Computed values

Formula & Space group & System & Theory & Remark & Result \\
\hline
Ni$_{2}$Al$_{3}$ & P$\bar{3}$m1, #164 & B in an interstitial position, B on the Ni site with the host atom pushed off it, p(B$_{2}$H$_{6}$) = p(H$_{2}$) = 1 bar, assuming no compound formation & PBEsol on rescaled r2SCAN geometries & not checked against measurements; the lowest interstitial has a host atom off its site, which may take a high barrier to reach; in the undisturbed crystal it would dissolve less, bind to vacancies more strongly and perhaps move faster; beyond the dilute limit, so only a formal value & log10 of the solubility in B atoms per host atom (800 °C) -0.6 \\
dititanium nitride (Ti$_{2}$N) & P4$_{2}$/mnm, #136 & B in an interstitial position, in equilibrium with B$_{2}$H$_{6}$ and H$_{2}$ at 1 bar each, compound phases excluded & DFT (r2SCAN) & not checked against measurements; beyond the dilute limit, so only a formal value & log10 of the solubility in B atoms per host atom (100 °C) -1.4; log10 of the solubility in B atoms per host atom (400 °C) 1.7; log10 of the solubility in B atoms per host atom (800 °C) 3.4 \\